| Formula | Case | Theory | Remark | Gain in potential energy (at 136.73 fs) [eV] | Gain in potential energy (at 163.44 fs) [eV] | Gain in potential energy (at 189.04 fs) [eV] | Gain in potential energy (at 213.04 fs) [eV] |
|---|---|---|---|---|---|---|---|
| rearranged form of amorphous HfO2 with F, then modified (O replaced by 2 F: 0.8 per nm²) | recoil ejection of HfF from the surface, kick along the outward normal to the group HfF as a whole, which has 2 Hf-O and 5 Hf-F bonds to the surface and whose Hf lies 1.77 Å below the highest atom, 1.19 nm² cell at 0 K, one trajectory after a recoil of 16.41 eV | r2SCAN molecular dynamics | may be off, as the trajectory didn't conserve energy well; a learned potential made the glass | 9.05 | 8.61 | 8.70 | 9.09 |